Computed values

Formula  System  Functional  Remark  Result
aqueous cleavage of the Si-O bond of Si(OSi(OH)3)2(OH)-OSi(OH)3 (a cluster model of SiO2) by OH⁻  associative attack at 1 molar etchant, with 3 more water molecules included explicitly  r2SCAN-D4/SMD//B3LYP-D4  this method missed its lab check; the change with temperature is unreliable  log10 of the pseudo-first-order Eyring rate constant per bond in s⁻¹ at 80 °C and 1 mol/L etchant 2.3
aqueous cleavage of the Si-O bond of Si(OH)-O at a bridgehead of the cage Si(OSiH2O)3SiH (a cluster model of SiO2) by water  pure water, 3 explicit water molecules added, via the associative pathway  PBE0-D3(BJ)/SMD//B3LYP-D4  this method missed its lab check; the change with temperature is unreliable  log₁₀(k_TST/s⁻¹) per bond (pure H₂O, 80 °C) -2.0; log₁₀(k_TST/s⁻¹) per bond (pure H₂O, 160 °C) -1.1